{"formula": "clean Ru(0001) surface versus an a-Ta₂O₅ surface with 4.7 OH groups per nm²", "case": "initial uptake of bis(ethylcyclopentadienyl)ruthenium after the inhibitor trimethoxy(propyl)silane (100 Pa; a layer with a one-molecule gap in each cell wherever it stays), partial pressure of the precursor: 10 Pa", "xc": "transition-state theory on r2SCAN+rVV10 (no better than guessing on published processes)", "remark": "this method missed its lab check on sticking probabilities; first steps on ideal surfaces, not a film's selectivity; one patch of a glass that a learned potential made; the limits are for a further step that takes 1 s or no time; the slab has a lower form; this approach missed its lab check on selectivity; uptake on Ta2O5 is rough", "minimum log10 ratio of the uptake rate on Ru(0001) to that on Ta₂O₅ at 150 °C": 5.0, "upper bound of log_10(r_Ru(0001)/r_Ta₂O₅), r = uptake rate, at 150 °C": 14.4}